DFT results

Task: estimate the r²SCAN result for the D022 titanium trialuminide(112) surface.
Answer: surface energy 1.62 J/m^2

Task: estimate the r²SCAN result for LaBe2H7 (R-3m, no. 166).
Answer: magnetization M 0.00 μ_B/atom

Q: What does GGA-PBE give for shandite-type Ni3Pb2Se2 (R-3m)?
A: The calculated electronic band gap is 0.00 eV.

Q: What does r²SCAN give for calcite-type gallium borate?
A: The modulus of elasticity in shear is 117 GPa and the Young's modulus E is 297 GPa.

Q: What does r²SCAN+U+rVV10 give for LiMnSi2O6 (C2/c, no. 15)?
A: The formation energy from the elements is -2.73 eV/atom.

Task: estimate the r²SCAN result for cesium hexafluorohafnate (Cmcm, no. 63).
Answer: calculated density 5.81 g/cm^3, energy relative to the most stable decomposition products 45 meV atom⁻¹ and atomisation energy per atom 5.12 eV/atom

Q: What does r²SCAN+rVV10 give for CsAg2I3 (Cmcm, no. 63)?
A: The calculated density is 5.18 g/cm^3, the energy relative to the most stable decomposition products is -6 meV atom⁻¹ and the atomisation energy per atom is 2.70 eV/atom.

Task: estimate the r²SCAN result for rock-salt HfC (Fm-3m).
Answer: average volume per atom 12.5 Å³/atom

Q: What does GGA-PBE give for Gd3Mg4Ag2 (P-6, no. 174)?
A: The average volume per atom is 25.4 Å³/atom.

Q: What does r²SCAN+D4 give for BiIrS (Pca2_1, no. 29)?
A: The calculated density is 12.25 g/cm^3 and the energy relative to the most stable decomposition products is 19 meV atom⁻¹.
In the lab, BiIrS (pyrite type, P213) shows a density of 12.41 g/cm³ (298 K, ordered, X-ray density).

Task: estimate the r²SCAN result for Ca2ZnWO6 (P2_1/c, no. 14).
Answer: formation energy from the elements -2.71 eV/atom

Q: What does HSE give for cesium metaborate (Fd-3m, no. 227)?
A: The calculated electronic band gap is 7.86 eV.

Q: What does r²SCAN give for Na2MnH2O (Cmc2_1, no. 36)?
A: The magnetization M is 0.00 μ_B/atom.

Q: What does r²SCAN give for Co2VN3 (Cmc2_1, no. 36)?
A: The magnetization M is 0.00 μ_B/atom.

Task: estimate the r²SCAN+rVV10 result for KMn2PS (Cmcm, no. 63).
Answer: magnetization M 0.00 μ_B/atom

Task: estimate the r²SCAN result for Ni3Ge(BO3)2(CO3)2 (R-3, no. 148).
Answer: average volume per atom 8.7 Å³/atom